Calculated properties

Task: estimate the r²SCAN+SOC result for B5N2P2As (Cm).
Answer: conduction-band effective mass 0.34 mₑ

Q: What does GFN1-xTB (tight binding) give for zinc-blende BP (-2% (110) biaxial strain)?
A: The E_strain is 12.28 meV per atom and the avg. in-plane stress (+ = tension) is -8.474 GPa.

Task: estimate the LDA result for trigonal Ga₂TeS (P-3m1) (+6.75% shear, axes [1-100] and [0001]).
Answer: calculated VBM–CBM gap 0.5 eV

Task: estimate the HISS result for monoclinic PbMgSSe (C2/m).
Answer: atomic volume 23 Å³ per atom

Q: What does r²SCAN+D3(BJ) give for trigonal PtTiS₂Se₂ (P3m1)?
A: The atomic volume is 21 Å³ per atom.

Q: What does PBEsol give for cubic AlMo₆Ge (Pm-3) (remark: without LO-TO splitting)?
A: The top zone-centre optical mode is 351 cm-1.

Q: What does r²SCAN give for CdCaTe2 (P4/mmm)?
A: The atomic volume is 31 Å³ per atom.

Task: estimate the HSE03 result for tetragonal Ga₅IrLa (P4/mmm).
Answer: atomic volume 20 Å³ per atom

Q: What does HSE06 give for rhombohedral BiRbSTe (R3m) (in the unit cell of CsBiSTe)?
A: The calculated Eg^dir is 2.003 eV.

Task: estimate the r²SCAN result for tetragonal Al₄Zn₃La₂Ag (P-4m2).
Answer: mean density of states in a window of roughly ±0.2 eV centred on EF 0.326 states/eV per atom

Q: What does PBEsol give for half-Heusler TaCoSn (F-43m)?
A: The E_f is -0.3 eV per atom.

Q: What does HSE06 give for trigonal HfCu₂As₂ (P-3m1)?
A: The mean density of states in a window of roughly ±0.2 eV centred on EF is 0.087 states/eV per atom.

Task: estimate the PBEsol result for InAl2AsPSb (C2).
Answer: atomic volume 25 Å³ per atom

Q: What does r²SCAN give for triclinic InB₄PSbAs₃ (P1)?
A: The atomic volume is 16 Å³ per atom.

Task: estimate the PET-OMat-S (machine-learned potential) result for trigonal ZrMg₂N₂ (P-3m1) (-3% [0001] uniaxial strain).
Answer: minimum optical phonon frequency ω_min at the Γ point (imaginary modes negative) 172.1 cm-1

Q: What does r²SCAN+rVV10 give for VRuPt2 (P4/mmm) (remark: doubtful)?
A: The mean density of states in a window of roughly ±0.2 eV centred on EF is 0.714 states/eV per atom, the average electron speed at the Fermi level is 4.674 10⁵ m/s, the spin polarization near the Fermi level is 30.93 % and the maximum site-projected spin moment is 1.155 μB.